[r²SCAN+rVV10] initially bare ZrN(100) after replacing 2.4 N per nm² with O, removal of one surface atom as Zr(g), 0.84 nm² cell (remark: not checked against measurements; an upper bound): energy required for removal at the least strongly held site found, any ligands being taken from the surface = 7.53 eV
[rev-vdW-DF2//r²SCAN+rVV10] clean Nb(110), removal of one surface atom as Nb(g), 0.92 nm² cell (remark: not checked against measurements; an upper bound): energy required for removal at the least strongly held site found, any ligands being taken from the surface = 8.63 eV
[r²SCAN+rVV10] Au(100) slab, initially bare, with S surface coverage of 3.0 atoms per square nanometre, removal of one surface atom as Au(g), 1.34 nm² cell (remark: not checked against measurements; an upper bound): energy required for removal at the least strongly held site found, any ligands being taken from the surface = 4.01 eV
[RPBE//r²SCAN+rVV10] F-adsorbed Si(111) (θ = 15.6 F/nm², clean starting surface: 2×2 with adatoms and rest atoms), removal of one surface atom as SiF2(g), 1.53 nm² cell (remark: not checked against measurements; a rebuilt layer, which a real surface needn't reach; an upper bound): energy required for removal at the least strongly held site found, any ligands being taken from the surface = 1.15 eV
[HSE06//r²SCAN+rVV10] amorphous Si2N2O with 1.7 NH2, 3.4 OH and 3.4 NH per nm², after adsorbing 5.1 HCl per nm², removal of one surface atom as SiCl4(g), 1.18 nm² cell (remark: not checked against measurements; a rebuilt layer, which a real surface needn't reach; an upper bound; one patch of a glass that a learned potential made; the starting surface has a lower form): energy required for removal at the least strongly held site found, any ligands being taken from the surface = 7.33 eV
[RPBE//r²SCAN+rVV10] initially bare diamond(100), with symmetric dimers (2×1), after adsorbing 4.0 HCl per nm², removal of one surface atom as CCl(g), 1.01 nm² cell (remark: not checked against measurements; an upper bound; its electronic state is in doubt; r2SCAN+rVV10's magnetism here may be an artefact): energy required for removal at the least strongly held site found, any ligands being taken from the surface = 7.86 eV
[HSE06//r²SCAN+rVV10] Ge(111), with one Cl on each top Ge atom, after adsorbing 1.6 Cl per nm², removal of one surface atom as GeCl2(g), 1.25 nm² cell (remark: not checked against measurements; a rebuilt layer, which a real surface needn't reach; an upper bound): energy required for removal at the least strongly held site found, any ligands being taken from the surface = 0.82 eV
[RPBE//r²SCAN+rVV10] Br/CoSi₂(111) (Si-Co-Si trilayer termination) at 0.9 Br nm⁻², from the clean surface, removal of one surface atom as Co(g), 1.10 nm² cell (remark: not checked against measurements; an upper bound): energy required for removal at the least strongly held site found, any ligands being taken from the surface = 5.46 eV
[r²SCAN+rVV10] initially bare (101̄0)-oriented GaN after a surface uptake of 4.1 × 10¹⁴ HBr/cm², removal of one surface atom as GaBr3(g), 0.99 nm² cell (remark: not checked against measurements; an upper bound): energy required for removal at the least strongly held site found, any ligands being taken from the surface = 9.03 eV
[r²SCAN+rVV10] fluorinated MgO(111) holding 13.1 bridging F and 6.6 adsorbed HF, both per nm², removal of one surface atom as MgF2(g), 0.92 nm² cell (remark: not checked against measurements; a rebuilt layer, which a real surface needn't reach; an upper bound): energy required for removal at the least strongly held site found, any ligands being taken from the surface = 4.79 eV
[r²SCAN+rVV10] initially bare Rh(100), after adsorbing 3.5 I per nm², removal of one surface atom as Rh(g), 1.15 nm² cell (remark: not checked against measurements; an upper bound; r2SCAN+rVV10's magnetism here may be an artefact): energy required for removal at the least strongly held site found, any ligands being taken from the surface = 6.46 eV
[rev-vdW-DF2//r²SCAN+rVV10] 4H-SiC(0001), with one H on each top Si atom, after adsorbing 12.2 H per nm², removal of one surface atom as SiH4(g), 0.98 nm² cell (remark: not checked against measurements; a rebuilt layer, which a real surface needn't reach; an upper bound; on the hexagonally stacked one of this polytype's two terraces): energy required for removal at the least strongly held site found, any ligands being taken from the surface = 0.49 eV
[HSE06//r²SCAN+rVV10] GaAs (110) surface, bare before adsorption, with 11.8 × 10¹⁴ F atoms/cm² adsorbed, removal of one surface atom as AsF3(g), 1.35 nm² cell (remark: not checked against measurements; a rebuilt layer, which a real surface needn't reach; an upper bound): energy required for removal at the least strongly held site found, any ligands being taken from the surface = 2.90 eV
[RPBE//r²SCAN+rVV10] initially clean, siloxane-capped alpha-quartz SiO₂(0001) after adsorption of 7.0 × 10¹⁴ HBr molecules/cm², removal of one surface atom as SiBr4(g), 1.44 nm² cell (remark: not checked against measurements; a rebuilt layer, which a real surface needn't reach; an upper bound): energy required for removal at the least strongly held site found, any ligands being taken from the surface = 4.55 eV
[rev-vdW-DF2//r²SCAN+rVV10] reconstructed SrO-terminated tetragonal SrTiO₃(001) after hydroxylation, with bridging OH on two Sr and lattice OH, in which 1.7 OH per nm² have been replaced by Cl, removal of one surface atom as SrCl2(g), 1.21 nm² cell (remark: not checked against measurements; an upper bound): energy required for removal at the least strongly held site found, any ligands being taken from the surface = 4.43 eV
[rev-vdW-DF2//r²SCAN+rVV10] OH-terminated a-Ta₂O₅ with 6.3 HCl/nm² adsorbed (rearranged structure), removal of one surface atom as H2O(g), 1.27 nm² cell (remark: not checked against measurements; a rebuilt layer, which a real surface needn't reach; an upper bound; one patch of a glass that a learned potential made; the starting surface has a lower form): energy required for removal at the least strongly held site found, any ligands being taken from the surface = 0.61 eV
[rev-vdW-DF2//r²SCAN+rVV10] InP (110) surface, bare before adsorption, with 10.9 × 10¹⁴ I atoms/cm² adsorbed, removal of one surface atom as InI(g), 1.47 nm² cell (remark: not checked against measurements; a rebuilt layer, which a real surface needn't reach; an upper bound): energy required for removal at the least strongly held site found, any ligands being taken from the surface = 1.91 eV
[r²SCAN+rVV10] initially uncovered monoclinic-phase WO₃ (001) facet following adsorption of 2.8 HF per square nanometre, removal of one surface atom as WO2F2(g), 1.08 nm² cell (remark: not checked against measurements; an upper bound): energy required for removal at the least strongly held site found, any ligands being taken from the surface = 4.35 eV
[r²SCAN+rVV10] fluorinated (110) face of rutile-phase GeO₂ with, per square nanometer, 5.6 terminal and 5.6 bridging fluorine atoms and an additional 7.5 adsorbed HF, removal of one surface atom as GeF4(g), 1.07 nm² cell (remark: not checked against measurements; a rebuilt layer, which a real surface needn't reach; an upper bound; sensitive to the slab's thickness): energy required for removal at the least strongly held site found, any ligands being taken from the surface = 0.88 eV
[HSE06//r²SCAN+rVV10] originally adsorbate-free (101) facet of anatase TiO₂ after an uptake of 7.8 HCl per nm², removal of one surface atom as H2O(g), 1.16 nm² cell (remark: not checked against measurements; a rebuilt layer, which a real surface needn't reach; an upper bound): energy required for removal at the least strongly held site found, any ligands being taken from the surface = 0.58 eV
[RPBE//r²SCAN+rVV10] TiSi₂(C54)(001), rearranged from the bare surface, at 0.6 adsorbed O per nm², removal of one surface atom as SiO(g), 1.57 nm² cell (remark: not checked against measurements; a rebuilt layer, which a real surface needn't reach; an upper bound): energy required for removal at the least strongly held site found, any ligands being taken from the surface = 3.09 eV
[r²SCAN+rVV10] initially bare Pd(111), after adsorbing 30.5 F per nm², removal of one surface atom as PdF2(g), 0.79 nm² cell (remark: not checked against measurements; a rebuilt layer, which a real surface needn't reach; an upper bound; its electronic state is in doubt): energy required for removal at the least strongly held site found, any ligands being taken from the surface = 3.74 eV
[r²SCAN+rVV10] Ir(100) slab, initially bare, with N surface coverage of 13.6 atoms per square nanometre, removal of one surface atom as Ir(g), 1.18 nm² cell (remark: not checked against measurements; a rebuilt layer, which a real surface needn't reach; an upper bound): energy required for removal at the least strongly held site found, any ligands being taken from the surface = 8.95 eV